Computed values

compound, space group, system, theory, G0W0-corrected r2SCAN minimum direct band gap [eV], lowest direct bandgap relative to the fundamental bandgap (one-shot GW from r2SCAN) [eV]
AlAuHf, "F-43m, No. 216", start: r²SCAN, G₀W₀@r²SCAN, 1.06, 0.20